| Crystal | Space group | Case | Theory | Remark | Anisotropic component (A∥ − A_iso)/2 of the ⁹¹Zr hyperfine tensor [MHz] |
|---|---|---|---|---|---|
| HfZrO4 | Pc | W on Hf's site next to a vacancy of O, polar orthorhombic phase, Hf and Zr in alternate (001) planes, charge +1, spin 1/2, on the O site with 2 Hf and 2 Zr at a mean 2.19 Å, about C1 symmetry, nucleus: Zr with 6 O at 2.06 to 2.23 Å, 3.41 Å from the atom with the most spin | DFT-HSE06 | hardly checked against measurements for such a metal; the isotropic part lacks core polarization | 1.91 |
| monoclinic zirconium dioxide | - | nearest-neighbor Nb_Zr–Cl_O pair, charge -1, spin 1/2, on the O site with 3 Zr at a mean 2.09 Å, about C1 symmetry, nucleus: Zr with 6 O at 2.03 to 2.26 Å and 1 Cl at 2.61 Å, 3.62 Å from the atom with the most spin | PBEsol on HSE06 geometries | hardly checked against measurements for such a metal; the isotropic part lacks core polarization | -0.92 |
| zircon (ZrSiO4) | - | nearest-neighbor Y_Zr–P_Si pair, charge +1, spin 1/2, about Cs symmetry, nucleus: Zr with 8 O at 2.06 to 2.28 Å, 2.28 Å from the atom with the most spin | DD-PBE0 on HSE06 geometries | the isotropic part lacks core polarization | 0.39 |
| w-aluminum nitride | - | Zr_Al defect, charge 0, spin 1/2, about Cs symmetry, nucleus: Zr with 5 N at 2.06 to 2.74 Å, part of the defect and with the most spin | DD-PBE0 on HSE06 geometries | hardly checked against measurements for such a metal; the orbital term is left out, and may be large; the isotropic part lacks core polarization | 18.6 |
| monoclinic hafnia | - | nearest-neighbor Zr_Hf–La_Hf pair, charge 0, spin 1/2, about C1 symmetry, nucleus: Zr with 7 O at 1.97 to 2.27 Å, part of the defect, 3.89 Å from the atom with the most spin | DD-PBE0 on HSE06 geometries | the isotropic part lacks core polarization | -0.08 |
| alpha-quartz SiO2 | P3221 | C on Si's site next to Zr on Si's site, charge +1, spin 1/2, about C1 symmetry, nucleus: Zr with 4 O at 1.90 to 2.07 Å, part of the defect, 2.98 Å from the atom with the most spin | DD-PBE0 on HSE06 geometries | the isotropic part lacks core polarization | -0.08 |